Calculated properties

FeRbO6I [P312, no. 149]; HSE; magnetic moment: 0.22 μ_B/atom
ZnCd3As4O14 [P1]; GGA-PBEsol (remark: doubtful: the cell and its end members may not have kept one structure); Zn2As2O7–Cd2As2O7 mixing energy (P-1 endmembers as reference): 0.239 meV/atom
AlCuRu [F-43m, no. 216]; HISS; calculated largest energy gap near the Fermi level: 0.243 eV; calculated electronic gap between occupied and empty levels: 0.243 eV
ordered MgGa1.5Al0.5O4 [C2/m, no. 12], neutral O vacancy (next to 2 Ga and 2 Mg), 28-atom supercell; HSE; calculated largest energy gap near the Fermi level: 2.685 eV; calculated electronic gap between occupied and empty levels: 2.685 eV
Co2Cr [Cmcm, no. 63]; r²SCAN; density of states N(E) averaged over approximately EF ± 0.2 eV: 1.062 states/eV per atom; arithmetic mean of the Voigt and Reuss shear moduli: 150.3 GPa; isotropic Young's modulus in the Voigt–Reuss–Hill (VRH) scheme: 384.8 GPa; isotropic Poisson ratio (VRH): 0.280; longitudinal wave speed cL in a polycrystal: 7.339 km/s; speed of sound (shear waves, polycrystal): 4.057 km/s
HgSnS2 [P-1, no. 2], (110) surface, 9.2 Å thick; r2SCAN-L; electron work function: 4.75 eV
ordered Hf0.6Zr0.4Se2, substitutional Sn on the Zr site in a sheet, site fraction 1/4; HSEsol; calculated largest energy gap near the Fermi level: 0.803 eV; calculated electronic gap between occupied and empty levels: 0.803 eV
Ti2ZrC3 [I4/mmm, no. 139], (110) surface, 6.7 Å thick; BEEF-vdW; density of states N(E) averaged over approximately EF ± 0.2 eV: 0.216 states/eV per atom
CuMn2As2O8 [P-1, no. 2], (001) surface, 18.5 Å thick; r²SCAN; E_vac − E_CBM: 5.67 eV
SnKBr3 [Cmcm, no. 63], (100) surface, 6.4 Å thick; DFT-LDA; E_vac − E_CBM: 3.40 eV
B2PSb [R3m, no. 160], substitutional Si on the P site (site 2 of 2), site fraction 1/18; SOGGA (remark: doubtful: it includes the strain energy of another functional's geometry); substitution energy: 0.27 eV
Ni4AgAl5 [P4/mmm], (110) surface, 8.1 Å film; r²SCAN; surface energy σ: 1.59 J/m²
GdLiS2 [R-3m, no. 166]; GGA-PBEsol; lattice parameter along the a axis: 3.907 angstrom; unit cell dimension c: 18.17 angstrom; D_calc: 4.735 g cm⁻³; average nearest-neighbor distance: 2.710 angstrom; average distance d_avg from Gd to the 6 nearest atoms: 2.731 angstrom
Pd3S [Cmcm, no. 63], (100) surface, 14.6 Å thick; r²SCAN; average nearest-neighbor distance: 2.300 angstrom; vertical distance between the film's topmost and bottommost nuclei: 13.61 angstrom; smallest interatomic separation: 2.239 angstrom
Ca5Si2Bi [Fmmm], neutral Bi vacancy, 32-atom cell; HSE; density of states N(E) averaged over approximately EF ± 0.4 eV: 0.244 states/eV per atom
WC-type MoC, substitutional Co on the Mo site, site fraction 1/18; r2SCAN+rVV10; substitution energy: 2.79 eV